Relaxed structures from a DFT study of these cases:
- an O vacancy with 2 N in place of 2 O beside it near the interface of amorphous HfO2 on amorphous InGa3Zn2O8
- an O vacancy near the interface of amorphous HfO2 on amorphous InGa3Zn2O8

They can include metastable forms and reference structures, such as a clean host or a free molecule. Learned potentials proposed many of the starting structures, and made any amorphous part.

A periodic cell (Ga30Hf40In10N2O157Zn20, charge +5, net moment 1 μB), relaxed in r2SCAN:
259
Lattice="11 0 0 0 11 0 0 0 25.96" pbc="T T T"
O 6.409 8.312 0.004
Ga 0.907 4.857 0.196
O 0.622 1.389 0.444
Ga 1.873 9.325 0.528
O 4.477 10.931 0.632
O 4.606 5.708 0.747
O 0.555 8.06 0.828
Zn 4.874 1.852 0.924
O 3.516 8.429 0.864
In 9.658 2.402 0.989
O 10.325 5.827 0.976
O 7.672 9.908 1.334
O 1.926 5.585 1.62
O 7.288 5.82 1.723
Zn 7.199 7.887 1.733
Zn 7.287 0.805 1.791
In 9.878 9.781 1.819
O 1.108 10.364 1.889
Ga 1.476 1.326 2.131
O 3.272 1.966 2.085
Zn 5.779 4.55 2.063
Ga 4.626 9.763 2.078
O 6.278 2.6 2.154
Zn 2.788 3.854 2.316
Ga 0.588 6.786 2.267
O 9.058 7.799 2.327
O 9.346 0.804 2.428
In 3.553 6.808 2.416
O 0.915 3.168 2.525
O 8.975 3.634 2.535
Ga 9.012 5.507 2.553
O 5.4 8.091 2.754
O 5.891 0.052 3.072
O 1.778 7.859 3.183
O 4.216 4.805 3.321
O 3.437 10.153 3.432
O 10.691 5.804 3.562
Zn 4.143 1.022 3.653
Zn 7.61 2.878 3.656
Ga 1.567 9.687 3.651
O 1.212 0.746 3.992
Ga 0.43 4.157 4.011
O 10.379 9.609 3.982
O 8.308 5.974 4.324
In 10.132 0.822 4.455
In 9.158 7.893 4.5
Ga 5.622 7.844 4.601
Ga 6.832 10.658 4.6
O 3.76 7.01 4.686
O 7.224 8.883 4.738
O 8.093 1.024 4.966
O 10.412 2.998 5.027
O 1.878 4.804 5.081
Ga 3.741 5.135 5.11
O 3.733 1.912 5.249
O 6.718 3.567 5.163
O 1.75 9.456 5.536
Ga 7.392 5.169 5.675
O 6.017 6.39 5.652
Ga 2.985 8.188 5.882
In 1.981 1.035 5.96
O 6.006 0.287 6.132
Zn 5.139 2.822 6.145
O 4.75 8.787 6.276
O 9.929 7.751 6.446
O 10.801 0.292 6.476
Zn 0.07 9.299 6.547
Ga 7.583 1.262 6.812
Ga 10.587 3.299 6.826
O 4.157 4.469 6.788
Zn 1.455 5.618 6.777
O 1.214 2.522 7.237
Zn 6.061 7.457 7.214
Ga 4.841 10.404 7.198
O 2.302 7.25 7.335
O 10.782 5.033 7.403
O 3.097 10.922 7.423
O 8.048 5.31 7.466
O 6.408 2.441 7.629
O 9.136 2.398 7.585
Ga 9.548 6.44 7.681
O 8.319 10.884 7.913
Ga 10.003 0.702 8.142
O 7.393 8.004 8.421
O 4.899 6.603 8.516
O 0.492 9.645 8.495
Ga 4.37 4.608 8.673
Zn 2.127 2.331 8.842
In 7.711 3.591 8.904
Ga 2.231 10.166 8.887
O 5.628 10.508 8.901
Ga 3.224 7.208 8.971
Zn 5.518 1.541 9.197
O 4.013 2.8 9.169
Ga 7.459 9.718 9.161
O 10.238 7.042 9.354
O 2.819 5.518 9.59
O 3.422 8.927 9.6
O 10.576 1.19 9.763
O 5.984 4.616 9.793
Ga 10.517 8.834 9.834
O 2.308 0.577 10.002
In 6.452 6.829 9.986
O 7.255 1.891 10.171
O 8.899 9.534 10.385
O 1.607 3.118 10.542
O 8.969 4.266 10.488
Ga 4.794 9.877 10.762
Ga 9.808 6.065 10.91
O 6.459 8.982 10.863
In 10.585 2.942 10.986
Zn 0.727 0.238 11.171
Ga 2.153 4.897 11.248
O 8.114 6.74 11.244
O 4.924 0.768 11.267
O 0.64 9.26 11.258
In 3.215 1.996 11.394
O 0.239 4.99 11.412
O 5.164 6.436 11.607
Ga 5.275 4.63 11.665
Ga 6.465 1.801 11.801
O 3.618 3.951 11.963
Ga 8.108 8.506 12.017
Zn 8.014 4.224 12.287
O 10.571 1.383 12.428
O 4.151 9.162 12.388
Zn 9.1 0.244 12.501
O 10.291 6.95 12.649
N 6.317 3.472 12.728
O 2.107 6.217 12.729
O 2.152 0.8 12.778
Zn 5.497 7.869 12.831
O 7.25 0.536 12.909
Ga 0.002 8.625 12.883
O 9.387 9.468 13.038
Zn 3.099 10.263 13.408
O 1.098 3.507 13.475
O 9.42 4.268 13.49
Hf 0.225 5.288 13.581
O 7.217 7.982 13.574
Hf 0.925 1.704 14.174
O 1.289 8.569 14.197
Hf 2.636 7.117 14.424
N 4.691 5.5 14.471
O 4.765 6.755 14.567
Zn 8.258 6.81 14.697
Hf 6.652 0.617 14.809
O 4.931 1.799 14.953
Hf 5.91 3.65 15.015
O 10.145 2.182 15.148
O 1.584 5.689 15.182
O 2.834 10.405 15.239
O 0.197 10.886 15.167
O 7.52 2.426 15.294
O 7.316 5.112 15.325
O 10.052 5.78 15.383
O 5.377 10.208 15.509
Hf 9.111 3.907 15.61
O 8.065 10.546 15.641
O 2.227 2.013 15.764
Hf 9.609 0.579 16.233
Hf 1.252 9.538 16.292
Hf 3.922 0.649 16.404
O 7.867 7.606 16.436
O 2.632 7.85 16.474
O 10.87 7.946 16.717
Hf 6.327 8.932 16.771
O 10.968 3.908 16.911
O 5.498 3.951 16.942
Hf 0.544 6.045 16.932
O 5.386 7.193 17.345
Hf 1.794 3.017 17.43
O 8.455 4.281 17.511
O 5.747 1.026 17.561
O 10.415 10.263 17.602
Hf 6.874 5.669 17.659
O 2.454 10.49 17.678
O 9.326 1.685 17.908
O 2.141 4.969 17.911
Hf 9.201 8.349 17.884
O 3.449 1.998 18.076
O 7.639 9.676 18.115
O 5.059 9.555 18.266
Hf 3.65 8.025 18.359
O 0.832 1.779 18.626
Hf 5.336 2.856 18.716
Hf 9.97 3.575 18.813
O 10.683 5.741 18.778
O 8.19 6.782 18.797
O 1.639 7.626 18.995
Hf 10.082 0.398 19.338
O 6.041 4.837 19.278
Hf 6.405 10.967 19.361
Hf 2.692 0.465 19.501
O 3.822 6.46 19.6
O 6.934 2.088 19.729
O 10.12 8.385 19.653
Hf 1.754 5.698 19.872
O 4.641 0.891 20.085
O 8.802 4.46 20.147
O 3.17 9.45 20.102
O 0.718 3.93 20.189
O 0.813 10.743 20.182
O 8.379 10.855 20.256
O 4.299 3.409 20.399
O 9.834 2.105 20.492
Hf 9.451 6.411 20.46
Hf 0.981 8.752 20.617
O 6.178 9.752 21.048
Hf 4.777 5.309 21.086
O 2.346 1.707 21.158
Hf 7.67 3.191 21.29
O 0.424 6.732 21.26
O 8.107 7.646 21.355
Hf 0.547 2.415 21.545
O 2.68 5.56 21.67
O 6.663 4.853 21.903
Hf 4.378 9.016 21.867
Hf 8.156 9.588 21.858
Hf 4.241 2.018 22.001
O 5.326 7.146 22.003
O 10.334 9.483 21.974
O 2.324 8.366 22.184
O 9.145 5.585 22.401
O 6.261 2.104 22.476
O 4.141 10.942 22.507
O 4.267 3.97 22.863
Hf 7.263 6.601 22.915
O 8.709 2.811 22.993
Hf 1.667 6.678 23.072
O 0.441 0.975 23.245
O 0.52 3.544 23.151
O 7.307 8.621 23.549
O 8.715 10.753 23.523
Hf 10.725 10.16 23.777
Hf 9.653 4.396 23.945
O 0.366 8.181 23.979
O 4.359 8.902 24.009
O 3.224 1.739 24.064
Hf 7.137 2.122 24.375
O 3.176 6.317 24.388
O 0.358 5.784 24.535
O 5.867 5.892 24.469
Hf 3.962 10.852 24.538
O 6.103 0.266 24.571
Hf 1.307 2.176 24.687
Hf 4.188 4.427 24.75
O 8.586 6.356 24.687
O 1.948 10.321 24.957
Hf 7.531 9.945 25.127
O 8.134 3.757 25.235
Hf 4.697 7.408 25.322
O 5.497 2.968 25.361
Hf 10.219 7.342 25.398
O 10.734 3.493 25.543
O 2.39 3.809 25.542
O 9.623 9.392 25.538
Zn 7.254 5.371 25.819
O 8.15 1.12 25.931

A periodic cell (Ga30Hf40In10N2O157Zn20, charge +6), relaxed in r2SCAN:
259
Lattice="11 0 0 0 11 0 0 0 25.96" pbc="T T T"
Ga 0.914 4.824 0.233
O 0.655 1.36 0.432
Ga 1.877 9.312 0.52
O 4.445 10.915 0.625
O 4.581 5.665 0.726
O 0.675 7.944 0.749
O 3.521 8.42 0.875
Zn 4.885 1.821 0.956
In 9.653 2.413 0.991
O 10.323 5.78 0.959
O 7.735 9.893 1.331
O 1.907 5.554 1.673
O 7.28 5.818 1.727
Zn 7.199 7.909 1.744
Zn 7.32 0.772 1.791
In 9.83 9.81 1.834
O 1.049 10.319 1.872
Ga 1.463 1.31 2.127
O 3.261 1.948 2.096
Zn 5.782 4.547 2.067
Ga 4.613 9.748 2.084
O 6.269 2.597 2.155
Ga 0.527 6.786 2.272
O 9.177 7.758 2.318
O 9.37 0.852 2.43
Zn 2.797 3.832 2.359
In 3.503 6.806 2.419
O 0.899 3.152 2.498
O 8.962 3.634 2.544
Ga 8.985 5.502 2.56
O 5.374 8.063 2.75
O 5.848 0.025 3.066
O 1.709 7.851 3.216
O 4.221 4.82 3.338
O 3.392 10.131 3.418
Zn 7.583 2.862 3.641
O 10.658 5.776 3.572
Ga 1.522 9.687 3.646
Zn 4.116 0.991 3.662
O 1.188 0.742 3.975
Ga 0.409 4.141 3.978
O 10.337 9.649 4.026
O 8.262 5.988 4.337
In 10.1 0.847 4.441
In 9.133 7.905 4.462
Ga 5.596 7.822 4.587
Ga 6.794 10.644 4.586
O 3.722 7.03 4.685
O 7.184 8.868 4.751
O 8.05 1.019 4.946
O 10.392 2.994 5.012
O 1.866 4.794 5.059
Ga 3.724 5.158 5.119
O 3.692 1.927 5.235
O 6.722 3.529 5.197
O 1.723 9.509 5.547
Ga 7.343 5.165 5.666
O 5.947 6.366 5.663
In 1.935 1.066 5.94
Ga 2.942 8.218 5.857
O 5.956 0.303 6.111
Zn 5.089 2.842 6.125
O 4.699 8.799 6.3
O 9.889 7.788 6.414
O 10.755 0.342 6.481
Zn 0.008 9.354 6.496
Zn 1.396 5.652 6.705
Ga 7.515 1.308 6.765
Ga 10.535 3.318 6.8
O 4.117 4.483 6.816
O 1.167 2.558 7.221
Zn 5.997 7.456 7.214
Ga 4.784 10.434 7.176
O 2.249 7.269 7.308
O 3.059 0.002 7.441
O 10.734 5.055 7.363
O 7.987 5.324 7.475
O 6.327 2.446 7.645
O 9.063 2.444 7.566
Ga 9.493 6.45 7.588
O 8.251 10.936 7.892
Ga 9.933 0.751 8.128
O 7.317 8.027 8.43
O 0.432 9.684 8.481
O 4.849 6.648 8.563
Ga 4.314 4.661 8.687
Zn 2.055 2.408 8.827
In 7.632 3.589 8.895
Ga 3.157 7.266 8.936
Ga 2.164 10.234 8.868
O 5.558 10.543 8.895
Ga 7.385 9.763 9.1
Zn 5.443 1.558 9.199
O 3.942 2.849 9.245
O 10.164 7.045 9.272
O 2.771 5.59 9.608
O 3.339 8.982 9.597
O 10.485 1.268 9.752
O 5.93 4.666 9.826
Ga 10.456 8.825 9.779
O 2.191 0.641 10.01
In 6.411 6.883 10.03
O 7.147 1.934 10.22
O 8.847 9.572 10.319
O 1.509 3.254 10.514
O 8.859 4.244 10.534
Ga 9.643 5.998 10.719
Ga 4.698 9.898 10.746
O 6.383 9.031 10.855
In 10.541 2.99 11.035
Zn 0.59 0.227 11.097
Ga 2.059 4.986 11.234
O 0.584 9.223 11.216
O 4.828 0.768 11.3
In 3.14 2.073 11.347
O 8.153 6.871 11.27
O 0.097 5.194 11.451
Ga 5.198 4.651 11.66
O 5.239 6.462 11.745
Ga 6.352 1.792 11.842
Ga 8.109 8.698 11.923
O 3.52 4.03 11.996
O 10.592 1.387 12.406
Zn 7.902 4.167 12.383
O 4.061 9.164 12.399
Zn 9.063 0.402 12.689
O 2.034 6.295 12.689
O 2.212 0.883 12.818
N 6.165 3.469 12.784
Zn 5.543 8.044 12.813
Ga 0.052 8.712 12.907
O 7.211 0.614 13.003
O 9.442 9.595 13.004
O 10.176 7.114 13.171
O 0.936 3.544 13.33
O 7.244 8.269 13.525
Zn 3.214 10.41 13.474
O 9.271 4.379 13.594
Hf 0.196 5.357 13.617
Hf 0.972 1.764 14.153
O 1.396 8.658 14.185
Hf 2.695 7.167 14.345
Zn 8.745 7.441 14.468
O 4.862 6.9 14.645
N 5.354 5.732 14.72
Hf 6.763 0.627 14.943
O 6.572 5.665 14.914
Hf 5.617 3.421 15.042
O 4.905 1.612 15.089
O 10.089 2.1 15.076
O 1.668 5.726 15.129
O 7.404 2.633 15.238
O 0.377 10.924 15.225
O 2.991 10.393 15.322
O 5.586 10.076 15.426
O 10.172 5.628 15.492
O 2.135 2.333 15.649
Hf 9.228 3.82 15.616
O 8.259 10.594 15.634
Hf 9.795 0.538 16.303
O 8.113 7.629 16.259
Hf 1.362 9.479 16.291
O 2.753 7.816 16.448
Hf 4.198 0.18 16.706
O 10.982 7.891 16.689
Hf 6.47 8.755 16.666
Hf 0.629 5.965 16.926
O 0 3.774 16.977
O 5.532 3.965 16.957
O 8.367 4.319 17.352
O 5.531 7.132 17.431
O 6.024 0.997 17.514
Hf 1.883 2.941 17.456
O 10.486 10.181 17.663
O 2.494 10.319 17.761
O 9.422 1.672 17.93
O 2.203 4.906 17.894
Hf 6.864 5.587 17.932
Hf 9.315 8.301 17.879
O 3.551 1.82 17.977
O 4.994 9.632 17.955
O 7.644 9.544 18.074
Hf 3.659 7.988 18.39
O 0.978 1.583 18.62
O 10.703 5.701 18.75
Hf 5.373 2.74 18.76
Hf 10.016 3.554 18.848
O 8.216 6.797 18.786
O 1.69 7.565 18.987
Hf 10.203 0.368 19.385
O 6.073 4.692 19.428
Hf 6.551 10.932 19.356
Hf 2.728 0.419 19.545
O 3.863 6.378 19.591
O 10.183 8.306 19.659
O 7.003 2.034 19.755
Hf 1.802 5.636 19.868
O 4.731 0.843 19.988
O 0.758 3.842 20.097
O 8.754 4.449 20.054
O 3.299 9.37 20.076
O 8.469 10.785 20.213
O 0.891 10.662 20.253
O 4.292 3.331 20.399
O 9.905 2.084 20.498
Hf 9.491 6.373 20.477
Hf 1.013 8.674 20.648
O 6.234 9.695 20.98
O 2.397 1.664 21.164
Hf 4.76 5.238 21.185
O 0.458 6.654 21.247
Hf 7.693 3.188 21.341
O 8.156 7.593 21.359
Hf 0.601 2.374 21.593
O 2.685 5.481 21.67
Hf 4.435 8.97 21.883
Hf 8.209 9.54 21.878
O 6.668 4.81 21.965
O 5.35 7.096 21.988
O 10.374 9.425 21.965
Hf 4.283 1.986 22.053
O 2.376 8.292 22.156
O 9.165 5.487 22.351
O 6.298 2.071 22.461
O 4.201 10.911 22.48
O 4.29 3.934 22.888
Hf 7.287 6.575 22.938
O 8.744 2.777 23.005
O 0.573 3.542 23.14
Hf 1.69 6.62 23.107
O 0.466 0.959 23.227
O 7.324 8.599 23.519
O 8.768 10.697 23.513
Hf 10.769 10.122 23.785
O 0.396 8.133 23.945
O 3.25 1.696 24.038
Hf 9.672 4.381 23.968
O 4.356 8.869 23.999
Hf 7.164 2.105 24.41
O 3.204 6.28 24.364
O 0.377 5.742 24.538
O 5.89 5.875 24.474
Hf 3.994 10.814 24.542
O 6.125 0.232 24.581
O 8.628 6.323 24.642
Hf 1.339 2.149 24.703
Hf 4.215 4.415 24.808
O 1.95 10.297 24.933
O 8.145 3.763 25.233
Hf 7.561 9.919 25.169
O 5.504 2.931 25.369
Hf 10.257 7.322 25.404
Hf 4.726 7.4 25.352
O 10.758 3.452 25.529
O 9.681 9.355 25.521
O 2.405 3.783 25.552
Zn 7.285 5.386 25.832
O 8.206 1.122 25.878
O 6.398 8.295 25.919

A periodic cell (Ga30Hf40In10N2O157Zn20, charge +6), relaxed in r2SCAN:
259
Lattice="11 0 0 0 11 0 0 0 25.96" pbc="T T T"
Ga 0.892 4.839 0.266
O 0.655 1.379 0.451
Ga 1.883 9.315 0.55
O 4.583 5.67 0.713
O 4.456 10.931 0.66
O 0.682 7.945 0.77
O 3.534 8.422 0.886
Zn 4.895 1.836 1
In 9.665 2.414 1.031
O 10.317 5.793 0.997
O 7.723 9.904 1.359
O 1.913 5.562 1.693
O 7.277 5.823 1.75
Zn 7.324 0.783 1.831
Zn 7.202 7.916 1.769
In 9.827 9.817 1.873
O 1.055 10.328 1.897
Ga 1.469 1.314 2.15
O 3.265 1.961 2.127
Zn 5.8 4.55 2.112
Ga 4.63 9.757 2.113
O 6.284 2.604 2.191
Ga 0.542 6.796 2.302
O 9.175 7.77 2.343
Zn 2.791 3.842 2.384
In 3.518 6.816 2.437
O 9.378 0.855 2.471
O 0.897 3.158 2.529
O 8.976 3.645 2.576
Ga 8.991 5.515 2.584
O 5.386 8.071 2.775
O 5.86 0.032 3.11
O 1.733 7.859 3.23
O 4.225 4.832 3.347
O 3.4 10.14 3.436
O 10.673 5.79 3.603
Zn 4.124 0.996 3.692
Zn 7.608 2.87 3.681
Ga 1.533 9.691 3.672
O 1.206 0.747 4.003
Ga 0.418 4.152 4.014
O 10.36 9.643 4.052
O 8.278 5.998 4.354
In 10.126 0.85 4.484
In 9.168 7.898 4.51
Ga 5.629 7.826 4.612
Ga 6.819 10.653 4.626
O 3.752 7.031 4.711
O 7.217 8.877 4.769
O 8.079 1.031 4.982
O 10.418 3.006 5.063
O 1.879 4.804 5.092
Ga 3.74 5.157 5.14
O 6.745 3.555 5.22
O 3.722 1.92 5.276
O 1.748 9.499 5.569
Ga 7.384 5.179 5.708
O 5.993 6.385 5.696
Ga 2.984 8.226 5.889
In 1.966 1.044 5.973
O 5.998 0.31 6.159
Zn 5.134 2.832 6.159
O 4.745 8.806 6.317
O 10.791 0.319 6.51
O 9.929 7.763 6.473
Zn 0.048 9.329 6.55
Zn 1.415 5.68 6.737
Ga 7.569 1.305 6.811
O 4.158 4.474 6.818
Ga 10.59 3.333 6.852
Zn 6.064 7.488 7.234
Ga 4.83 10.429 7.219
O 1.194 2.519 7.273
O 2.293 7.279 7.339
O 10.783 5.063 7.443
O 8.037 5.339 7.512
O 3.097 10.964 7.457
O 9.133 2.439 7.621
O 6.4 2.462 7.675
Ga 9.542 6.463 7.709
O 8.3 10.93 7.919
Ga 9.99 0.737 8.162
O 4.904 6.627 8.549
O 7.379 8.049 8.463
O 0.475 9.668 8.522
Ga 4.372 4.634 8.69
Zn 2.15 2.377 8.842
In 7.715 3.613 8.929
Ga 2.216 10.191 8.893
O 5.612 10.535 8.941
Ga 3.216 7.235 8.963
Zn 5.523 1.563 9.226
O 4.016 2.825 9.225
Ga 7.438 9.772 9.154
O 10.191 7.083 9.404
O 2.824 5.548 9.603
O 3.405 8.951 9.619
O 10.473 1.172 9.838
O 5.987 4.634 9.834
Ga 10.485 8.873 9.852
O 2.271 0.607 10.012
In 6.44 6.86 10.019
O 7.247 1.927 10.246
O 8.884 9.689 10.401
O 1.583 3.155 10.55
O 8.945 4.29 10.554
Ga 4.778 9.886 10.78
O 6.454 9.011 10.914
In 10.578 2.957 11.026
Ga 9.767 6.089 10.955
Zn 0.734 0.237 11.194
Ga 2.149 4.925 11.238
O 4.896 0.775 11.32
O 8.109 6.828 11.27
O 0.589 9.249 11.302
In 3.195 2.019 11.395
O 0.224 5.048 11.44
Ga 5.283 4.622 11.674
O 5.2 6.429 11.678
Ga 6.425 1.803 11.86
Zn 9.071 0.191 11.99
O 3.614 3.972 11.963
Ga 8.042 8.557 12.077
Zn 8.016 4.15 12.339
O 10.534 1.367 12.441
O 4.133 9.134 12.396
O 2.092 6.226 12.735
O 2.149 0.785 12.775
N 6.293 3.484 12.825
O 10.185 6.95 12.817
O 7.303 0.537 12.881
Zn 5.501 7.886 12.875
Ga 10.917 8.651 12.931
O 9.335 9.553 13.013
Zn 3.051 10.231 13.383
O 1.106 3.483 13.503
O 9.444 4.219 13.517
Hf 0.237 5.263 13.594
O 7.212 8.002 13.654
Hf 0.892 1.661 14.152
O 1.242 8.595 14.212
Hf 2.578 7.145 14.418
O 4.716 6.814 14.569
Zn 8.468 6.836 14.561
O 3.928 4.832 14.74
N 4.916 5.563 14.682
Hf 6.707 0.568 14.77
O 5.004 1.793 15.031
Hf 5.99 3.602 15.081
O 10.171 2.128 15.185
O 1.527 5.733 15.183
O 2.86 10.315 15.235
O 0.218 10.854 15.216
O 7.566 2.38 15.334
O 7.449 5.099 15.329
O 10.069 5.748 15.42
O 5.396 10.183 15.472
Hf 9.198 3.858 15.631
O 2.242 1.939 15.745
O 8.051 10.489 15.694
Hf 9.618 0.531 16.257
Hf 1.273 9.512 16.327
Hf 3.92 0.576 16.369
O 7.926 7.548 16.387
O 2.658 7.805 16.512
O 10.896 7.925 16.74
Hf 6.362 8.932 16.744
O 0.001 3.878 16.927
Hf 0.572 6.023 16.962
O 5.752 4.057 17.163
Hf 7.122 5.801 17.321
O 5.467 7.133 17.304
Hf 1.81 2.973 17.4
O 8.523 4.281 17.516
O 5.773 0.906 17.569
O 10.433 10.233 17.64
O 2.484 10.501 17.676
O 9.375 1.66 17.926
O 2.159 4.929 17.923
Hf 9.252 8.338 17.92
O 3.494 1.98 18.041
O 7.66 9.618 18.126
O 5.096 9.461 18.264
Hf 3.715 7.918 18.393
O 0.897 1.742 18.628
Hf 5.386 2.643 18.65
O 10.692 5.724 18.798
O 8.195 6.746 18.763
Hf 9.989 3.552 18.854
O 1.705 7.578 19.033
Hf 10.124 0.387 19.376
Hf 6.463 10.873 19.41
Hf 2.715 0.45 19.506
O 3.911 6.339 19.65
O 7.004 2.042 19.711
O 10.154 8.353 19.663
Hf 1.742 5.655 19.89
O 4.681 0.908 20.068
O 8.738 4.434 20.117
O 3.204 9.434 20.106
O 0.685 3.918 20.2
O 0.866 10.747 20.228
O 4.711 3.563 20.331
O 8.419 10.802 20.259
O 9.874 2.083 20.519
Hf 9.452 6.374 20.486
Hf 1.011 8.729 20.652
O 2.435 1.834 21.085
O 6.2 9.744 21.086
Hf 7.647 3.174 21.338
O 0.418 6.717 21.268
O 8.123 7.629 21.344
Hf 4.637 5.344 21.387
Hf 0.586 2.388 21.586
O 2.591 5.486 21.721
O 6.648 4.9 21.802
Hf 4.374 9.033 21.913
Hf 8.216 9.567 21.912
Hf 4.286 2.002 22.03
O 10.376 9.472 21.983
O 5.312 7.176 22.064
O 2.337 8.33 22.191
O 9.141 5.549 22.394
O 6.275 2.098 22.497
O 4.155 10.97 22.513
O 4.238 3.94 22.915
Hf 7.3 6.606 22.949
O 8.703 2.816 23.015
Hf 1.625 6.663 23.142
O 0.498 0.959 23.229
O 0.527 3.535 23.163
O 7.373 8.599 23.561
O 8.769 10.727 23.554
Hf 10.766 10.149 23.814
Hf 9.651 4.396 23.99
O 0.353 8.156 23.981
O 4.343 8.922 24.023
O 3.238 1.733 24.064
Hf 7.161 2.119 24.443
O 5.881 5.872 24.448
O 3.19 6.3 24.352
O 6.124 0.244 24.603
O 0.351 5.762 24.573
Hf 3.984 10.863 24.586
Hf 1.322 2.176 24.711
O 8.61 6.335 24.683
Hf 4.189 4.422 24.862
O 1.953 10.308 24.968
Hf 7.559 9.933 25.205
O 8.121 3.782 25.251
Hf 4.72 7.421 25.339
O 5.489 2.942 25.396
Hf 10.227 7.343 25.452
O 10.735 3.471 25.556
O 2.382 3.805 25.581
O 9.677 9.381 25.569
Zn 7.252 5.403 25.849
O 8.201 1.143 25.914
O 6.394 8.293 25.935
